Simulation summary

monoclinic (P21/c) Hf0.75Zr0.25O2 with Gd on 6.25% of the cation sites and compensating vacancies on 1.56% of the O sites, stress-free, one quasi-random Hf23Zr7Gd2O63 cell | r2SCAN+rVV10 (remark: not checked against measurements; 4f levels left out) | calculated band-gap energy (counting any defect levels) 4.22 eV
all-amorphous Al$_{2}$O$_{3}$-on-InGaZnO$_{4}$ stack, Ga atom (bonded to 4 O at 1.79 to 1.88 Å; 3.1 Å from the defect's centre; 0.3 Å into the amorphous InGaZnO4 from the interface) at an O vacancy with added H (charge +3; 2.1 Å into the amorphous InGaZnO4 from the interface) in a stack | r2SCAN ΔSCF on HSE06 geometries (remark: atoms' shifts narrowly missed their lab check; one small model of the interface; includes a wider rearrangement of the stack; an unsure alignment; atoms move off their sites; the passivant doesn't stay bonded at the defect) | Ga 2p core-level shift relative to the same atom in the defect-free structure 0.61 eV
amorphous Zn2SiO4, reaction Si-O + CH3OH → Si-OCH3 + H-O of one molecule with one Si-O bond, at one 1.62 Å bond picked as typical, with the attacked Si bonded to 4 O, and the leaving O to 1 Si and 2 Zn at angles of 120° and 141° to the bond | transition-state theory on r2SCAN+rVV10 (remark: not checked against measurements; a learned potential made the glass; other bonds change too; may be several orders of magnitude too high; the search is unsure in glasses with a metal; rough, as the saddle's unstable mode wasn't resolved; leaves out any barrier to the bond's final parting; no tunnelling or back reaction) | log10(r/s⁻¹) for the per-bond rate r at 25 °C and an equilibrium gas pressure of 1 bar -42.9
amorphous InGaO_x (In/Ga = 1/5), O atom (bonded to 3 Ga; 2.71 Å from the defect) at interstitial H (charge -1; as a hydroxyl; nearest metals Ga at 2.3 Å, Ga at 2.5 Å, Ga at 2.6 Å, Ga at 2.7 Å and Ga at 2.9 Å) | r2SCAN (remark: such values missed their lab check; a learned potential made the glass; metals trap two of the electrons, and in HSE06 such forms are almost never as stable as charge +1; includes a lasting rearrangement of the glass) | ¹⁷O quadrupolar coupling constant C_Q 6.46 MHz | asymmetry parameter η of the electric field gradient tensor 0.06
clean Ir(111), band of the antisymmetric C-H stretch of CH3 bonded to Si (6 modes per cell) at the reacting site before the step SiMe3* → SiMe2* + Me* (earlier: SiMe3(NMe2) dissociates at its bond to NMe2), in-plane cell area of 1.0 nm² | r2SCAN+rVV10 (remark: such values missed their lab check in r2SCAN+rVV10) | lower end of the band's harmonic frequency range 3054 1/cm | harmonic wave number of the uppermost mode in the band 3085 1/cm
adsorbed Fe monomer at a type-B step (triangular microfacet) on Pd(111) | r2SCAN+rVV10 (remark: this method missed its lab check on metal adatoms; the adatom is metastable, as it's lower once it enters or rearranges the surface; the slab's magnetism may be an artefact) | adatom adsorption energy at the lower step edge, referenced to the isolated atom (negative if bound) -5.070 eV
Co transport along the (10$\bar{1}$2)/[1$\bar{2}$10] symmetric tilt grain boundary in hexagonal close-packed Ru | RPBE (remark: the same calculation in r2SCAN missed its lab check) | segregation energy, E$_{seg}$, with respect to the most stable bulk site in Ru (negative for attraction) -0.46 eV
gas-phase abstraction Sc(Me-amd)Cp2 + H → Sc(CH3NC(CH3)NCH2)Cp2 + H2, Me-amd: N,N'-dimethylacetamidinate | transition-state theory with Eckart tunneling on ωB97M-V//ωB97X-D3(BJ) (remark: not checked against measurements) | log10 of the reaction efficiency k/k$_{coll}$ at 100 °C in the high-pressure limit -4.3 | log10 of the reaction efficiency k/k$_{coll}$ at 200 °C in the high-pressure limit -4.0 | log10 of the reaction efficiency k/k$_{coll}$ at 300 °C in the high-pressure limit -3.8 | log10 of the reaction efficiency k/k$_{coll}$ at 400 °C in the high-pressure limit -3.6
aqueous reaction Si(NH$_{2}$)$_{2}$F-NHSiH$_{3}$ + H$_{2}$PO$_{4}$⁻ (Si–N scission, SiN_x cluster model), 3 additional explicit water molecules, 1 M etchant, associative mechanism | PBE0-D3(BJ)/SMD//B3LYP-D4 (remark: this method missed its lab check; the change with temperature is unreliable; probably overstates the barrier, as another protonated group would leave first; rough, as its top isn't a saddle; B3LYP-D4 and ωB97M-V disagree, so the saddle may be misplaced; ωB97M-V's Si-N barriers are far below those from measured etch rates) | lg(k/s⁻¹) per bond from Eyring theory at 80 °C and c(etchant) = 1 mol/L 3.8 | lg(k/s⁻¹) per bond from Eyring theory at 160 °C and c(etchant) = 1 mol/L 5.7
hydroxylated ($\bar{1}$11) surface of monoclinic HfO$_{2}$ with 2.3 terminal OH/nm² and 2.3 bridging OH/nm², band of the bend of OH bonded to two Hf (the 2nd highest in wavenumber of 4 such; 2 modes per cell) at the reacting site after the step (O)2HfCl2* + H2O → (O)2HfCl(OH)* + HCl (earlier: HfCl4 binds at O-H and loses Cl as HCl, then the grafted group loses Cl as HCl to another O-H), in-plane cell area of 1.3 nm² | r2SCAN+rVV10 (remark: such values missed their lab check in r2SCAN+rVV10; the product may have lower forms) | intensity-weighted centroid of the harmonic frequencies 928 1/cm | harmonic frequency ω of the deuterated analog (D for H) 674 1/cm
the reaction HfH(NH)* → Hf(NH)* + H* on Hf/N-terminated HfN(100) | harmonic transition-state theory on RPBE//rev-vdW-DF2 | log10 of the rate constant of the forward reaction in s⁻¹ at 200 °C 2.6 | log10 of the rate constant of the forward reaction in s⁻¹ at 300 °C 4.5 | log10 of the rate constant of the forward reaction in s⁻¹ at 400 °C 5.8 | log₁₀(k_−1/s⁻¹), reverse step, per site with θ = 1 for each reacting adsorbate, T = 300 °C 9.9
Y substituting for Ti in amorphous Ti$_{35}$Al$_{15}$N$_{50}$, sample mean, one value per site | r2SCAN (remark: not checked against measurements; a learned potential made the glass) | substitutional formation energy referenced to bulk Y and bulk Ti 0.07 eV
alpha-aluminum oxide (R$\bar{3}$c, no. 167), C$_{\mathrm{Al}}$–Cl$_{\mathrm{O}}$ pair, charge +1, C1 symmetry, local vibrational mode: the 2nd highest of 3 | PBEsol at r2SCAN's lattice (remark: its lab check passed, but had no case like this) | ν$_{harm}$ 1008 1/cm
V_O near the a-La$_{2}$O$_{3}$/a-HfO$_{2}$ interface, site in the amorphous La$_{2}$O$_{3}$ film, 3.5 Å off interface 1, CN = 4 (La) | TASK (remark: one site in one model; a metastable level in HSE06; the glass itself may hold the carrier; the defect moves or rebonds away from this site; includes a wider rearrangement of the stack; not converged with the cell's size; a lower structure may be missing; the same calculation in HSE06 missed its lab check) | +2/+1 trap level above the valence band edge of amorphous La$_{2}$O$_{3}$ 4.49 eV
InAlP$_{2}$ (P$\bar{4}$m2, no. 115), As$_{\mathrm{In}}$, Δμ$_{i}$ = 0 for all elements, relative to the elemental phases | r2SCAN with HSE06 band edges (remark: not checked against measurements) | midgap formation energy 2.33 eV | lowest-formation-energy charge state at midgap 0.00 e
gas-phase dissociative ionization e⁻ + As(NH2)(NHtBu)2 → As(NHtBu)2 + NH2⁺ + 2 e⁻ | ωB97M-V//ωB97X-D3(BJ) (remark: not checked against measurements) | 0 K thermochemical limit for the reaction 14.07 eV
amorphous In-Ga-Zn oxide (In:Ga:Zn = 1:4:1), O atom (bonded to 1 In and 2 Ga; 2.84 Å from the defect) at an O vacancy (charge +2; the missing O was bonded to 1 In and 2 Ga; nearest metals In at 1.8 Å, Ga at 2.2 Å, Ga at 2.5 Å, In at 3.2 Å and Ga at 3.5 Å) | r2SCAN (remark: not checked against measurements; a learned potential made the glass; includes a lasting rearrangement of the glass; without the cell's charged background, about 0.2 eV higher per unit of positive charge; with the core hole its sign may differ) | initial-state O 1s binding energy relative to the average for oxygen in the defect-free film -0.29 eV | defect-induced initial-state shift in the O 1s binding energy of the same atom 0.20 eV
zinc blende Zn0.67Mg0.33O with Zr on 4.17% of the cation sites and compensating vacancies on 4.17% of the cation sites, stress-free, one quasi-random Zn28Mg16Zr2O48 cell | HSE06 on r2SCAN+rVV10 geometries (remark: not checked against measurements) | total energy relative to the wurtzite structure 40.8 meV per formula unit
amorphous InZnO_x (In/Zn = 1/2), O atom (neighbours Zn at 2.04 Å (which has 4 O), Zn at 2.08 Å (4 O), In at 2.19 Å (4 O), In at 2.20 Å (6 O); 2.49 Å from the defect) at an O vacancy (charge +2; the missing O was bonded to 4 In; nearest metals In at 2.4 Å, In at 2.4 Å, In at 2.5 Å, In at 2.7 Å and Zn at 3.0 Å), broadening width 1 eV, energies corrected to reproduce the experimental peak in ZnO | r2SCAN with half a core hole (remark: such values missed their lab check; a learned potential made the glass; the structure isn't a minimum in HSE06) | O K-edge absorption onset at a cross section of 0.25 Mb 531.28 eV | intensity-weighted mean energy of the O K-edge absorption (528–548 eV) 538.16 eV | oxygen K-edge absorption peak energy (1st of 2 peaks) 533.9 eV | photon energy of O K-edge absorption peak 2 of 2 538.5 eV
vapor-phase HF addition to WOF$_{4}$ producing W(OH)F$_{5}$ | ωB97X-D3(BJ) | Hirshfeld atomic charge on tungsten in reactant 1 1.01 e | reacting H-F bond distance in reactant 2 0.93 angstrom | Mayer bond order of the second reactant's reacting hydrogen–fluorine bond 0.97
cobalt (Co) (Fm$\bar{3}$m, no. 225), interstitial H paired with Mn substituting for Co, 108-site supercell, pair separation 1.84 Å, 4 common host neighbors, H coordinated by 5 Co | r2SCAN | shortest H-Co interatomic distance 1.77 angstrom
amorphous InGaO_x (In/Ga = 3/1), In atom (bonded to 6 O; 3.71 Å from the defect) at an O vacancy (charge +2; the missing O was bonded to 2 In and 2 Ga; nearest metals Ga at 2.3 Å, In at 2.3 Å, Ga at 2.4 Å, In at 2.6 Å and Ga at 3.4 Å) | HSE06 on r2SCAN geometries (remark: such values missed their lab check, which had only other elements; a learned potential made the glass; includes a lasting rearrangement of the glass) | ¹¹⁵In NMR quadrupolar coupling parameter C_Q -187 MHz
amorphous GaZnO_x (Ga/Zn = 1/2), O atom (bonded to 2 Ga and 2 Zn; 3.99 Å from the defect) at interstitial H (charge +1; as a hydroxyl; nearest metals Zn at 2.4 Å, Zn at 2.5 Å, Ga at 2.6 Å, Zn at 2.7 Å and Ga at 3.4 Å) | r2SCAN (remark: such values missed their lab check; a learned potential made the glass; includes a lasting rearrangement of the glass) | ¹⁷O quadrupolar coupling constant C_Q -2.74 MHz | asymmetry parameter η of the electric field gradient tensor 0.83
reactant complex of the gas-phase protolysis Rh(hfac)(CO)2 + N2H4 → Rh(NH2NH)(CO)2 + Hhfac, singlet; Hhfac: hexafluoroacetylacetone (enol), hfac: hexafluoroacetylacetonate | r2SCAN-D4//ωB97X-D3(BJ) (remark: not checked against measurements) | H$_{rel}$ (298 K, separated reactants as zero) -33.7 kJ mol⁻¹
gallium phosphide (GaP), Mg$_{\mathrm{Ga}}$–V$_{\mathrm{P}}$ pair, charge -1, spin 1/2, about Cs symmetry, nucleus: Ga with 3 P at 2.38 to 2.46 Å, 3.62 Å from the atom with the most spin, mean of 2 alike | r2SCAN on HSE06 geometries | site spin magnetisation (Voronoi-cell integration) 0.061 electrons
Mg at the Σ5 (310)[001] symmetric tilt grain boundary in fcc Rh, substituting for Rh, 1.09 solute atoms per nm² | PBEsol + Landauer transport (remark: the same calculation in r2SCAN missed its lab check on pure metals' clean boundaries; may not be converged) | solute contribution to the specific grain boundary resistance -0.026 fΩ m² | area-specific resistance 0.517 fΩ m² | R̄ 54.9 % | specific Landauer conductance (per unit area) 1.060 ×10¹⁵ S/m²
amorphous multicomponent oxide with In, Ga and Zn cations in a mole ratio of 2:3:1, In atom (bonded to 5 O; 3.93 Å from the defect) at interstitial H (charge -1; as a hydroxyl; nearest metals Ga at 2.4 Å, Ga at 2.5 Å, In at 2.6 Å, Ga at 2.8 Å and In at 3.2 Å) | HSE06 on r2SCAN geometries (remark: such values missed their lab check, which had only other elements; a learned potential made the glass; the structure isn't a minimum in HSE06; metals trap two of the electrons, and in HSE06 such forms are almost never as stable as charge +1) | ¹¹⁵In NMR quadrupolar coupling parameter C_Q -222 MHz
amorphous multicomponent oxide with In, Ga and Zn cations in a mole ratio of 10:1:1, O atom (bonded to 4 In; 3.46 Å from the defect) at an O vacancy (charge +2; the missing O was bonded to 2 In and 1 Zn; nearest metals Zn at 1.9 Å, In at 2.2 Å, In at 2.3 Å, In at 3.2 Å and In at 3.5 Å) | LAK on r2SCAN geometries (remark: such values missed their lab check; a learned potential made the glass) | ¹⁷O quadrupolar coupling constant C_Q 1.73 MHz
one Cl atom on free-standing graphene with a divacancy whose 4 rim atoms each carry one H | rev-vdW-DF2 on r2SCAN+rVV10 geometries (remark: r2SCAN+rVV10 missed the one such barrier measured; partly strain, at r2SCAN+rVV10's lattice constant) | transition-state energy for permeation relative to the free atom 2.15 eV | energy at the penetration saddle point, ½ Cl$_{2}$ reference 3.57 eV | energy relative to an adatom on the pristine sheet, at the transition state for passing through 3.22 eV
low-density a-InGaZnO$_{4}$ model with ρ = 4.75 g·cm⁻³, Zn atom (bonded to 3 O and 1 H; to 4 O without the defect; 1.95 Å from the defect) at an O vacancy holding two H (charge 0; as two H on metals; the missing O was bonded to 2 In, 1 Ga and 1 Zn; nearest metals In at 2.0 Å, Ga at 2.3 Å, Zn at 2.6 Å, In at 2.6 Å and Zn at 3.5 Å) | LAK on r2SCAN geometries (remark: such values missed their lab check; a learned potential made the glass; includes a lasting rearrangement of the glass) | ⁶⁷Zn quadrupole coupling constant (C_Q) 34.4 MHz
Cr at the coincidence interface of Ru(0001) with β-Si3N4(0001), substituting on the most open Ru site, one solute atom per 1.58 nm², matched at 25:3 surface cells, rotated by 30°, Si3N4 strained by 2.6% and 2.6% | r2SCAN (remark: not checked against measurements; an idealized interface, with no sites tried inside the Si3N4) | dopant or impurity segregation energy, bulk Ru substitutional site as zero (negative if trapped) -0.44 eV
SiH$_{3}$Cl* on Si-terminated NbSi$_{2}$(10$\bar{1}$2) precovered with 13.7 Si*/nm², in-plane cell area 1.53 nm² | rev-vdW-DF2 (remark: this method missed its lab check on clean surfaces; an adsorbed state may be short-lived; the layer has a lower arrangement that the search missed; it binds differently on the clean surface) | adsorption energy difference from the bare surface (positive if weaker) 0.61 eV